According to HSE, FeRbSe₂ (space group I-4m2, tetragonal) has a formation enthalpy of -0.86 eV per atom.
According to r²SCAN+rVV10, lead monosulfide (space group P6₃/mmc, hexagonal) has a formation enthalpy of -0.58 eV per atom. Experimentally, PbS (Fm-3m) has a formation enthalpy of -100.4 kJ/mol (298 K).
At the r²SCAN+rVV10 level, Ag₂BaTe₂ (space group Pnma, orthorhombic) shows a formation enthalpy of -0.92 eV per atom.
According to r²SCAN+D3, hafnium nitride iodide (space group Pmmn, orthorhombic) has a formation enthalpy of -1.67 eV per atom.
At the r²SCAN level, Pt₂NiB (space group C2/m, monoclinic) shows a formation enthalpy of -0.19 eV per atom.
At the GGA-PBE level, niobium(IV) oxychloride (space group C2, monoclinic) shows a formation enthalpy of -1.86 eV per atom.
At the r²SCAN level, CuBa₂F₆ (space group Cmce, orthorhombic) shows a formation enthalpy of -3.43 eV per atom.
At the GGA-PBE level, AuSc₄Te₂ (space group I4/mcm, tetragonal) shows a formation enthalpy of -0.81 eV per atom.
According to r²SCAN, FeEu₂N₂H₂ (space group I4/mmm, tetragonal) has a formation enthalpy of -0.81 eV per atom.
According to r²SCAN+D4, AgI (space group Fm-3m) has a formation enthalpy of -0.27 eV per atom. As measured, AgI (hexagonal, P63mc) has a formation enthalpy of -14.9 kcal/mol.
According to r²SCAN+U, fayalite (iron(II) orthosilicate) has a formation enthalpy of -2.20 eV per atom. Experiment gives Fe2SiO4 (Pnma) a formation enthalpy of -1479.9 kJ/mol (fayalite, 298 K).
At the HSEsol level, SnInCsCl₆ (space group P2₁2₁2₁, orthorhombic) shows a formation enthalpy of -1.43 eV per atom.
According to GGA-PBE, TbPtGe (space group Pnma) has a formation enthalpy of -1.12 eV per atom.
At the r²SCAN+rVV10 level, skutterudite NiSb₃ shows a formation enthalpy of -0.13 eV per atom.
At the r²SCAN+U level, GaFeO₂F₂ (space group I4₁md, tetragonal) shows a formation enthalpy of -2.21 eV per atom.
At the r²SCAN+rVV10 level, CsRuCl6 (space group R-3) shows a formation enthalpy of -1.19 eV per atom.
At the r²SCAN level, WSrK₂O₅ (space group P4mm, tetragonal) shows a formation enthalpy of -2.34 eV per atom.
According to r²SCAN, KAgCO₃F (space group Pmc2₁, orthorhombic) has a formation enthalpy of -1.53 eV per atom.
According to HSE, chalcopyrite silver aluminium diselenide has a formation enthalpy of -0.77 eV per atom.
According to r²SCAN, AlZnRh₂ (space group P4/mmm, tetragonal) has a formation enthalpy of -0.86 eV per atom.
According to r²SCAN+rVV10, ZnGaSbTe (space group R3m) has a formation enthalpy of -0.34 eV per atom.
At the r²SCAN level, AlCuV (space group Imma, orthorhombic) shows a formation enthalpy of -0.15 eV per atom.
According to GGA-PBE, Te (space group Pm-3m) has a formation enthalpy of 0.04 eV per atom. Experiment gives Te (amorphous) a formation enthalpy of 2.7 kcal/mol, or 0.117 eV/atom (298 K, relative to crystalline Te).
At the r²SCAN+rVV10 level, BiLa₄O₄Br (space group Cmmm, orthorhombic) shows a formation enthalpy of -3.19 eV per atom.